First-principles data

Crystal & Symmetry & Theory & Total magnetic moment per atom [Bohr magnetons per atom] \\
\hline
CuSi2P3 & P31 & DFT-r2SCAN & 0.00 \\
BaPd₅ & P6/mmm & DFT-r2SCAN & 0.00 \\
Ca₂PoBr₂ & R-3m & rev-vdW-DF2 & 0.00 \\
GdIr2Si2 & P4/nmm & DFT-r2SCAN & 0.00 \\
PbGeS₃ & P2₁/c & DFT-r2SCAN & 0.00 \\
Y₂PtTe₂ & P-3m1 & DFT-PBE & 0.00 \\
Ba₂Mg₁₄Pd₃ & R-3m & DFT-r2SCAN & 0.00 \\
Ra₂BiI & Amm2 & r2SCAN+rVV10 & 0.00 \\
Lu₆TeO₁₂ & R-3 & DFT-r2SCAN & 0.00 \\
CoV₂S₄ & Fd-3m & DFT-r2SCAN & 0.14 \\
Na₂Hg₃O₄ & C2/m & DFT-r2SCAN & 0.00 \\
Sr₂FeO₂(CO₃) & Amm2 & r2SCAN+U & 0.00 \\
C15 LaNi2 & Fd-3m & DFT-PBE & 0.00 \\
Cs2MnBr6 & Fm-3m & DFT-PBE & 0.00 \\
calcite-type InBO3 & R-3c & DFT-PBE & 0.00 \\
Li₃Mn₂Sn₂ & P4mm & DFT-r2SCAN & 0.00 \\